Crystal, Symmetry, Functional, Theoretical electronic band gap [eV]
MgNb4O12V, P1, DFT-HSE06, 1.08